Computed values

Cs1 Sc1 Te2 (R-3m, no. 166), temperature: 900, bands: hse06, carriers: electrons, doping: 19 by perturbation theory (r2SCAN) -> ε_∞ (AMSET input) 6.9
K3 O9 S3 Sb7 (P63, no. 173) by perturbation theory (r2SCAN) -> ε_∞ (AMSET input) 4.7
beryllium arsenide (Ia-3, no. 206), temperature: 900, bands: hse06, carriers: holes, doping: 19 by perturbation theory (r2SCAN) -> ε_∞ (AMSET input) 9.7
Au1 Ga1 Te2 (Ibam, no. 72), temperature: 600, bands: hse06, carriers: electrons, doping: 19 by perturbation theory (r2SCAN) -> ε_∞ (AMSET input) 9.4
LiTl2ZnScTe4 (R3m), temperature: 600, bands: hse06, carriers: holes, doping: 19 by perturbation theory (r2SCAN) -> ε_∞ (AMSET input) 9.4
Ca1 Pb1 Se2 (P4/mmm, no. 123) by perturbation theory (r2SCAN) -> ε_∞ (AMSET input) 10.8
RbInAs4 (C2), temperature: 600, bands: hse06, carriers: electrons, doping: 19 by perturbation theory (r2SCAN) -> ε_∞ (AMSET input) 8.1
In1 K1 Sb4 (Pnma, no. 62), temperature: 600, bands: hse06, carriers: electrons, doping: 19 by perturbation theory (r2SCAN) -> ε_∞ (AMSET input) 11.0
MgZn3Sb4 (Pc), temperature: 600, bands: hse06, carriers: holes, doping: 19 by perturbation theory (r2SCAN) -> ε_∞ (AMSET input) 19.1
ordered Cd0.5Zn0.5Sb2 (P41, no. 76), temperature: 600, bands: hse06, carriers: electrons, doping: 19 by perturbation theory (r2SCAN) -> ε_∞ (AMSET input) 12.7
SnS2 (Fd-3m) by perturbation theory (r2SCAN) -> ε_∞ (AMSET input) 6.4
Au1 Cu1 Te4 W1 (Ama2, no. 40) by perturbation theory (r2SCAN) -> ε_∞ (AMSET input) 9.8
As2 Hg1 (P41212, no. 92), temperature: 600, bands: hse06, carriers: electrons, doping: 19 by perturbation theory (r2SCAN) -> ε_∞ (AMSET input) 16.1
Au1 In1 Te4 Zn2 (I-42m, no. 121), temperature: 600, bands: hse06, carriers: holes, doping: 19 by perturbation theory (r2SCAN) -> ε_∞ (AMSET input) 10.5
ordered SiTe0.5S0.5 (P21, no. 4), temperature: 900, bands: hse06, carriers: holes, doping: 19 by perturbation theory (r2SCAN) -> ε_∞ (AMSET input) 8.6
Bi2 Li5 Mg1 Sb1 Sr1 (R3m, no. 160), temperature: 600, bands: hse06, carriers: electrons, doping: 19 by perturbation theory (r2SCAN) -> ε_∞ (AMSET input) 10.3